Simulation summary

crystal, system, functional, remark, result
"OH-terminated α-cristobalite SiO2(101), 4.9 single SiOH/nm²", "reaction O-GaEt2* + H2O → O-GaEt(OH)* + C2H6 (co-reactant's ligand exchange; following O-H* + GaEt3 → O-GaEt2* + C2H6; the grafted Ga is bonded to one O and one OH of the surface), periodic surface cell, 1.63 nm²", transition-state theory on ωB97M-V//r2SCAN+rVV10, r2SCAN+rVV10 missed its lab check on barriers, "log10 of the surface reaction rate constant in s⁻¹, starting from the adsorbed state, at 300 °C 0.8; log10 of the surface reaction rate constant in s⁻¹, starting from the adsorbed state, at 400 °C 2.4"
clean (001) surface of silicon with 2×1 periodicity, "reaction Si2H6(g) → Si2H5* + H* (dissociative adsorption) at neighbouring atoms of two dimers in one row (bare Ge and bare Ge), periodic surface cell, 2.36 nm²", transition-state theory on rev-vdW-DF2//r2SCAN+rVV10, "r2SCAN+rVV10 missed its lab check on barriers; a state with two lone dangling bonds may have a lower, spin-polarized form", "log10 of the surface reaction rate constant in s⁻¹, starting from the adsorbed state, at 800 °C 9.6; log10 of the surface reaction rate constant in s⁻¹, starting from the adsorbed state, at 1000 °C 10.0"
Si(110) surface with all other surface sites capped by H, "reaction SiH2Cl* + H* → SiH2* + HCl(g) (elimination from an adsorbed fragment; the group's Cl leaves with the other site's H, and its Si atom bonds to that site) at two bonded surface atoms (Si-SiH2Cl and Si-H), periodic surface cell, 1.25 nm²", transition-state theory on ωB97M-V//r2SCAN+rVV10, not checked against measurements; a lower path may exist, log10 of k in 1/s for the activated step at a temperature of 400 °C -10.2; log10 of k in 1/s for the activated step at a temperature of 600 °C -4.8; log10 of k in 1/s for the activated step at a temperature of 800 °C -1.4; log10 of k in 1/s for the activated step at a temperature of 1000 °C 1.0